{"compound": "Ta5NbC4(11-1)", "space_group": "C2/m", "method": "GGA-PBEsol", "E_surf [J m⁻²]": 2.98}
{"compound": "HfZn2Al", "space_group": "P4/mmm", "method": "r²SCAN", "elastic shear modulus [GPa]": 80, "E-modulus [GPa]": 194}